## amorphous InGaZnO_x (In/Ga/Zn molar ratio 2/1/2), Zn atom (neighbours O at 1.93, 1.96 and 2.05 Å; H at 1.64 Å; nearest metal In at 2.91 Å; 1.64 Å from the defect) at an O vacancy holding two H (charge 0; as two H on metals; the missing O was bonded to 3 In and 1 Zn; nearest metals In at 2.0 Å, Zn at 2.1 Å, In at 2.2 Å, In at 2.3 Å and Zn at 3.6 Å)
HSE06 on r2SCAN geometries results
remark: such values missed their lab check; a learned potential made the glass
C_Q(⁶⁷Zn): 23.8 MHz
asymmetry ηQ of the quadrupole coupling tensor: 0.09

## interfacial Ge dangling bond (Si₂Ge back-bonds) at SiO2 on unstrained Si0.5Ge0.5(001), 0.9 Å into the Si0.5Ge0.5 from interface 1, total charge 0, reaction: Ge-H → H in one of that atom's back bonds
DFT (r2SCAN) results
remark: one path at one site in one model; the products have a lower arrangement; the same calculation in HSE06 missed its lab check
activation energy of the reverse reaction: 0.17 eV
energy of the final state relative to the initial state: 1.40 eV

## fluorinated wurtzite ZnO(0001) with 5.6 bridging F per nm², etch step *ZnF + *O + HF(g) + H2O(g) → *ZnF-F + *O-H + H2O(g), where F is shared with Zn and Zn (HF splitting its H-F bond over ZnF and O, with H2O as the proton's relay), reactant geometry around one O of the site: r(O-Zn) = 1.94, 2.01, 2.04, 2.05 Å, in-plane cell area 1.08 nm²
r2SCAN+rVV10 results
remark: the polar slab has an unscreened field; the saddle covers only a later part of the step; charges from the smooth valence density
Bader charge of the reacting Zn atom at the transition state: 1.34 e
Bader charge of the reacting F atom at the transition state: -0.80 e

## amorphous InGaZnO_x (In/Ga/Zn molar ratio 1/2/1), Ga atom (with a share of the trapped electrons; neighbours O at 1.89, 1.92 and 1.95 Å; nearest metal Ga at 2.46 Å; 4.03 Å from the defect) at interstitial H (charge -1; as a hydroxyl; nearest metals In at 2.7 Å, In at 2.9 Å, Ga at 3.1 Å, Ga at 3.2 Å and In at 3.2 Å)
DFT (r2SCAN) results
remark: not checked against measurements; a learned potential made the glass; metals trap two of the electrons, and in HSE06 such forms are almost never as stable as charge +1; includes a lasting rearrangement of the glass; without the cell's charged background, about 0.2 eV higher per unit of positive charge; with the core hole its sign may differ
ΔEB(Ga 1s, initial state) with respect to the pristine-film Ga average: 0.19 eV
change in the atom's initial-state Ga 1s binding energy on introducing the defect: 0.14 eV

## titanium (space group P63/mmc, No. 194), substitutional sodium
optB86b-vdW on r2SCAN geometries results
remark: not checked against measurements
heat of solution of Na from bulk sodium: 2.36 eV

## gas-phase dissociative ionization e⁻ + SbMe2(OiPr) → SbMe(OiPr) + CH3⁺ + 2 e⁻
PBE0-D3(BJ)//ωB97X-D3(BJ) results
remark: not checked against measurements
thermochemical threshold Eth(0 K): 12.44 eV

## a shorted capacitor of wurtzite Ga0.67Sc0.33N (0001) between Ti-ended TiC(111) electrodes, 8 cation planes thick, ordered alloy with zigzag chains of the rarer cation, rock-salt TiC strained to fit the film, single domain, planes counted from the interface that the polarization points away from
r2SCAN+rVV10 results
remark: not checked against measurements; the electrode is strained by up to 6.3%; an interface reacted
out-of-plane polar cation–anion displacement in cation layer 7: 0.56 Å
out-of-plane polar cation–anion displacement in cation layer 8: -1.32 Å

## amorphous InGaZnO_x (In/Ga/Zn molar ratio 1/3/6), O atom (neighbours Ga at 1.83 Å (which has 4 O), Zn at 1.85 Å (3 O), Zn at 2.01 Å (4 O); 2.59 Å from the defect) at an O vacancy (charge 0; the missing O was bonded to 2 Ga and 1 Zn; nearest metals Ga at 1.5 Å, Ga at 1.6 Å, Zn at 2.4 Å, Ga at 3.3 Å and Zn at 3.5 Å), smeared by 1 eV, energy axis anchored to the peak position measured for ZnO
r2SCAN with a full core hole results
remark: not checked against measurements; a learned potential made the glass
X-ray absorption cross-section σ at O K-edge peak 1 of 3: 1.04 Mb
σ_abs at O K-edge peak 2 of 3: 0.72 Mb
absolute height of the 3rd of 3 oxygen K-edge absorption peaks: 0.49 Mb

## W solute at the CSL-matched Rh(111)‖Ti(0001) interface, A = 1.00 nm² per solute, coincidence lattice of 16:13 surface meshes, azimuthal rotation 13.9°, Ti strained by 1.6% and 1.6%
DFT (PBEsol) results
remark: not checked against measurements; an idealized interface, with no sites tried inside the Ti
segregation energy at the most stable site, relative to a substitutional site in bulk Rh (negative = favorable segregation): 0.22 eV

## bare Co(0001) surface, F atom (in F2S; bonded to S; one of 2 alike) of reacted SF4 (split into F2S (on Co) and 2 × F (on Co)), surface coverage 1.19 nm⁻²
r2SCAN on r2SCAN+rVV10 geometries results
remark: other products may be lower
net Bader charge of the fluorine atom in the ground state: -0.64 e
final-state Bader charge of F, including the core-hole charge: 0.00 e
extra electrons in the adsorbate's Bader volumes with the core hole relative to the ground state (overestimate of charge transfer): 0.81

## Cu (fcc) sigma-9 (114)[1-10] symmetric tilt boundary containing Bi, one segregated atom for every 1.08 nm² of boundary
DFT (PBEsol) results
remark: only its sign in r2SCAN was checked against measurements
solute-induced change in the work of separation per solute atom in the Rice-Wang model, solute staying where cleavage leaves it (negative = embrittling): -1.27 eV

## cubic ceria, palladium in an interstitial position, μi = μi(pure element) for every species
hybrid DFT (HSE06) results
remark: a lower state may be missing; a hybrid suits this metal reservoir poorly; not checked against measurements
formation energy E_f of the defect with charge -1 for a Fermi level at the top of the valence band: 6.89 eV

## (2×1)-reconstructed Si(100) surface with one Si–OH and one Si–H per dimer, all Si–OH on the same side of the row, S atom (in a molecule with no bond to the surface; bonded to 3 O and C; accepting an H bond from O) of intact adsorbed MeSO3H, surface coverage 0.85 nm⁻²
HSE06 ΔSCF on r2SCAN+rVV10 geometries results
remark: not checked against measurements; the surface is metastable, as it has a lower form; at best metastable, as a reacted form is lower
S 2p3/2 core-level shift relative to S bonded to 3 O and C in gas-phase MeSO3H: -1.30 eV

## first saddle point along the W–O bond-breaking path for WO2(OH)-OWO2OH (WO3 cluster model) + Cl⁻ in water, 3 further explicit waters, etchant at 1 mol/L, a path on which the metal first binds the new group; at this point: W-Cl forms
ωB97M-V/SMD//B3LYP-D4 results
bond order (Wiberg) of the W–O linkage to the departing fragment: 0.95

## interstitial O near the interface of SiO2 on the polar faces of Al0.25Ga0.75N, 0.3 Å into the amorphous SiO2 from interface 2, the N face, (000-1), of Al0.25Ga0.75N against SiO2, bonded to 1 Ga + 1 O + 1 Si at charge +2, bonded to 1 Ga + 1 Si at charge -2
TASK results
remark: one site in one model; a metastable level in HSE06; the defect moves or rebonds away from this site; its depth differs with its charge; the same calculation in HSE06 missed its lab check
thermodynamic charge transition level ε(0/-1) referenced to the Al0.25Ga0.75N valence band maximum: 2.29 eV

## monolayer of WSe2, recoil ejection of Se from the surface, kick 50° from the outward normal at a random open azimuth to the Se atom, which has 3 Se-W bonds to the surface and is outermost, 1.51 nm² cell at 0 K, one trajectory after a recoil of 7.022 eV
r2SCAN molecular dynamics results
perpendicular kinetic energy E⊥ of Se at 21.75 fs: 1.84 eV
perpendicular kinetic energy E⊥ of Se at 52.2 fs: 0.83 eV
perpendicular kinetic energy E⊥ of Se at 91.16 fs: 0.67 eV
perpendicular kinetic energy E⊥ of Se at 127.16 fs: 0.57 eV
perpendicular kinetic energy E⊥ of Se at 175.16 fs: 0.50 eV
perpendicular kinetic energy E⊥ of Se at 217.16 fs: 0.44 eV

## diffusive transport of phosphorus in the bulk of molybdenum
DFT (PBEsol) results
remark: the same calculation in r2SCAN missed its lab check
relative energy of substitutional P, referenced to the most stable P state there: 0.00 eV
energy of the P_Mo–V_Mo pair relative to the most stable P state there: 2.69 eV
energy penalty for P as an interstitial or interstitialcy relative to its most stable state there: 4.05 eV

## gas-phase dissociative electron attachment e⁻ + MnCp(CO)(CNMe) → MnCp(CNMe)⁻ + CO, CNMe: methyl isocyanide
r2SCAN-D4//ωB97X-D3(BJ) results
remark: not checked against measurements; a ground state's spin is unsure
thermochemical threshold Eth(0 K): 1.25 eV

## the reaction Ni(CH2CHCH2)(Cp)* → Ni(Cp)* + CH2CHCH2* on Ni-terminated δ-Ni2Si(100) (axes b < a < c) precovered with 2.9 N(CH3)2 per nm², 1.05 nm² cell
harmonic transition-state theory on r2SCAN+rVV10//rev-vdW-DF2 results
remark: the same calculation in rev-vdW-DF2 missed its lab check on clean surfaces' barriers; the layer rearranges into a higher form than its reference, and a lower one may exist; an adsorbate's ring lies on the surface, and has nearly left its metal; the surface itself rearranges; may be too fast, as any rise to the separated fragments isn't counted
log10 k_fwd (s⁻¹) at 200 °C: 5.0
log10 k_fwd (s⁻¹) at 300 °C: 6.5
log10 k_fwd (s⁻¹) at 400 °C: 7.6

## polar orthorhombic Hf0.5Zr0.5O2 (space group 29) with a cation-site Sn fraction of 6.25%, (001) layer under equibiaxial strain of +2%, one Hf15Zr15Sn2O64 special quasi-random cell, domain-wall-free switching with interchange of spacer and polar sublayers
DFT (PBEsol) results
remark: not checked against measurements
ferroelectric switching barrier: 10.3 meV per formula unit
energy difference between the reversed and initial states at fixed dopant positions: -0.1 meV per formula unit
spontaneous polarization Ps (half the switched charge along c): 43.4 μC/cm²

## bare W(110) surface, Sn atom (bonded to 4 W of the surface) of reacted SnCl4 (split into Sn (on W) and 4 × Cl (on W)), surface coverage 0.88 nm⁻²
PBEsol ΔSCF on r2SCAN+rVV10 geometries results
remark: its lab check passed, but had no case like this; its calibration, in a metal, may not carry over; other products may be lower
EB(Sn 3d5/2) (EF = 0, calibrated to one experimental line): 484.13 eV

## substitutionally Si-doped MgZnO2 (Pmc21), Si_Zn on 3.12% of the Zn sites, 6.6×10²⁰ cm⁻³, ordered-alloy model without spin-orbit coupling, periodic arrangement of neutral dopant atoms, undoped bulk r2SCAN cell dimensions
DFT (r2SCAN) results
remark: not checked against measurements
EF relative to the CB edge (undoped host, rigid bands, equal number of added electrons): 1.096 eV
Fermi-level DOS of the undoped crystal in the rigid-band approximation (RBA) at the same electron density n: 2.3e+21 per eV per cm³

## O diffusion along the coincidence interface of Cu(111) with N-terminated wurtzite AlN(000-1), 13:9 lattice match, 13.9° rotation, strains of -2.2% and -2.2% in AlN
DFT (PBEsol) results
remark: the same calculation in r2SCAN missed its lab check; an idealized interface; some host atoms leave their sites in the lowest form; the cell's two interfaces act on each other across the thin layer
segregation energy from the Cu lattice interior, most stable bulk site as reference (negative = stable segregation): -1.06 eV

## rhombohedral lanthanum aluminate (space group R-3c, No. 167), nitrogen atom occupying an oxygen lattice site neighboring an oxygen vacancy, lowest formation energy configuration for each q
hybrid DFT (HSE06) results
remark: rough, as the host's stress is far from linear; its two charges lie on unlike sites or axes; not checked against measurements
shift per unit pressure of the (+1/0) defect level measured from the valence band edge, ET − EV: -1 meV/GPa
shift per unit pressure of the (+1/0) trap depth measured from the conduction band edge, EC − ET: -8 meV/GPa

## non-crystalline Ga-Zn oxide of metal composition Ga:Zn = 1:2, Zn atom (bonded to 4 O; 3.61 Å from the defect) (the lower in coupling of 2 such) at an O vacancy holding two H (charge 0; as two H on metals; the missing O was bonded to 2 Ga and 1 Zn; nearest metals Zn at 1.7 Å, Ga at 2.3 Å, Ga at 2.3 Å, Zn at 3.4 Å and Ga at 3.4 Å)
LAK on r2SCAN geometries results
remark: such values missed their lab check; a learned potential made the glass
C_Q(⁶⁷Zn): -15.6 MHz

## SiO2(101) (α-cristobalite, single SiOH: 4.9 nm⁻²), C atom (in a molecule with no bond to the surface; bonded to 4 C) of intact adsorbed dicobalt hexacarbonyl tert-butylacetylene, surface coverage 0.61 nm⁻²
PBEsol ΔSCF on r2SCAN+rVV10 geometries results
remark: its lab check passed, but had no case like this
binding energy Eb of the carbon 1s level with respect to the vacuum level of the surface without adsorbates (calibrated to one measured line): 290.82 eV

## amorphous InGaZnO_x (In/Ga/Zn molar ratio 3/1/2), Ga atom (bonded to 4 O; to 5 O without the defect; 2.70 Å from the defect) at an O vacancy with one H 2.8 Å away (charge -1; as H on metal; the missing O was bonded to 1 In, 1 Ga and 2 Zn; the metals nearest to the vacant site are Ga at 1.5 Å, In at 1.8 Å, Zn at 2.7 Å, Zn at 2.9 Å and Zn at 3.0 Å)
DFT (r2SCAN) results
remark: not checked against measurements; a learned potential made the glass; it may ionize in a larger cell; metals trap two of the electrons, and in HSE06 such forms are almost never as stable as charge +1; without the cell's charged background, about 0.2 eV higher per unit of positive charge; with the core hole its sign may differ
ΔEB(Ga 1s, initial state) with respect to the pristine-film Ga average: 0.33 eV
change in the atom's initial-state Ga 1s binding energy on introducing the defect: -0.06 eV

## surface reaction HCOOH(ads) → HCOO(ads) + H(ads) on Ir(111) precovered with 1.2 ethylcyclopentadienyl groups per nm², slab area 1.61 × 10⁻¹⁴ cm² per cell
RPBE//rev-vdW-DF2 results
Ea of the reverse step, with the products adsorbed apart as the reference: 0.60 eV

## cubic yttrium oxide, aluminum atom occupying an yttrium lattice site neighboring a silicon atom occupying an yttrium lattice site, charge 0, spin 1/2, on the Y site with 6 O at a mean 2.28 Å and the Y site with 6 O at a mean 2.28 Å, about C1 symmetry, nucleus: O with 1 Si at 1.66 Å and 3 Y at 2.47 to 2.79 Å, 2.72 Å from the atom with the most spin
PBEsol on HSE06 geometries results
remark: this charge is never the stable one
isotropic part of the ¹⁷O hyperfine tensor: -34.3 MHz
electron–nuclear dipolar coupling constant T for ¹⁷O (A∥ = A_iso + 2T): -1.36 MHz
¹⁷O nuclear quadrupole coupling e²Qq/h: -3.70 MHz
local spin population from Voronoi analysis: 0.045 electrons

## the gas-phase ligand exchange Al(CH3)2Cl + BCl3 → Al(CH3)Cl2 + BCl2CH3
CCSD(T)//ωB97X-D3(BJ) results
remark: not checked against measurements
activation enthalpy at 298 K relative to the separated reactants on the singlet surface: 13.9 kJ mol⁻¹

## amorphous In-Ga-Zn oxide (In:Ga:Zn = 1:4:1), Ga atom (bonded to 5 O at 1.91 to 2.04 Å), defect-free, quenched sample 3
LAK on r2SCAN geometries results
remark: such values missed their lab check; a learned potential made the glass
⁷¹Ga quadrupole coupling constant (C_Q): 15.4 MHz

## non-crystalline In-Ga oxide of metal composition In:Ga = 2:1, O atom (bonded to 2 In and 1 Ga; 2.53 Å from the defect) at an O vacancy (charge 0; the missing O was bonded to 4 In; nearest metals In at 1.8 Å, In at 2.1 Å, In at 2.3 Å, In at 2.7 Å and Ga at 3.7 Å)
DFT (r2SCAN) results
remark: such values missed their lab check; a learned potential made the glass
¹⁷O quadrupolar coupling constant C_Q: 4.91 MHz
asymmetry ηQ of the quadrupole coupling tensor: 0.58